{"formula": "MgO (magnesium oxide)", "case": "uniaxial strain ∥ [111]: -1.6%", "xc": "GW (G0W0@PBE)", "computed bandgap energy [eV]": 7.67, "experimental value": "unstrained MgO (Fm-3m): band gap = 8.0 eV (probably optical gap)"}
{"formula": "ZrVW", "sg": "Imma", "xc": "GGA-PBEsol", "volume per atom [Å3/atom]": 17.0}
{"formula": "rhombohedral AgLaO2", "sg": "R-3m, rhombohedral", "xc": "LDA", "computed direct band gap [eV]": 2.840}
{"formula": "ReTe2 (rhenium ditelluride)", "case": "nanosheet", "xc": "revPBE", "vacuum work function [eV]": 3.81}
{"formula": "LiLaNb2O7", "sg": "I-4m2", "xc": "GGA-PBEsol", "ΔHf [eV/atom]": -2.90}
{"formula": "ReO3-type tungsten trioxide", "case": "keeping the ReO3 lattice", "xc": "GGA-PBE", "G_VRH [GPa]": 133.9, "Young's modulus E in the Hill approximation [GPa]": 346.1, "second-order elastic constant C12 [GPa]": 59.48, "second-order elastic constant C44 [GPa]": 65.98, "aggregate shear-wave velocity VS [km/s]": 4.326}
{"formula": "Cu2O", "sg": "Pn-3m", "case": "+1.2% biaxial strain in the (111) plane", "xc": "SevenNet-0+D3(BJ) (machine-learned potential)", "energy difference ΔE with respect to the unstrained lattice [meV/atom]": -0.855, "mean in-plane stress (negative in compression) [GPa]": -0.829}
{"formula": "ZnSiAsSb", "sg": "R3m", "case": "+0.5% biaxial strain in the (0001) plane", "xc": "GGA-PBE", "volume per atom [Å3/atom]": 25.8}